## Zr3Se [Cmcm]
vdW-DF-cx results
volume: 20.5 Å³ per atom